DFT results

When a complex of calcium incorporated on the gallium sublattice and scandium incorporated on the gallium sublattice (CaGa–ScGa) in alpha-gallium nitride (charge +1, spin 1, about Cs symmetry, nucleus: Ca with 5 N at 2.20 to 2.92 Å, part of the defect, 2.25 Å from the atom with the most spin) is calculated with HSE06, the ⁴³Ca quadrupolar coupling constant C_Q is -3.37 MHz, the quadrupole asymmetry parameter is 0.88, the spin-up minus spin-down electron count in the atom's Voronoi cell is 0.087 electrons, the N_s↑ − N_s↓ in the atom's PAW sphere is 0.013 electrons, the N_p↑ − N_p↓ in the atom's PAW sphere is 0.020 electrons and the d-projected spin magnetization within the atom's PAW sphere is 0.059 electrons.
We ran PBEsol on rescaled r2SCAN geometries on an unsupported 0.98-nm-thick nanosheet with (100) faces, made of Nb3Al (triniobium aluminide) (space group Pm-3n, no. 223) (7-atomic-layer film, mixed Al–Nb termination at each surface) (remark: functionals differ widely on its moments) and found that its N(E_F) is 1.42 states/(eV atom).